crystal, system, theory, remark, Al 2p3/2 binding energy shift relative to the substrate peak [eV]
a-Al₂O₃ (7.2 OH/nm²), "Al atom (bonded to O and 2 C, and to O of the surface) of intact adsorbed AlMe2(OiPr), θ = 0.90 nm⁻²", HSE06 ΔSCF on r2SCAN+rVV10 geometries, "its lab check passed, but had no case like this; one small patch, and a learned potential made the glass; the surface is metastable, as it has a lower form; a bond of the surface opens", -0.58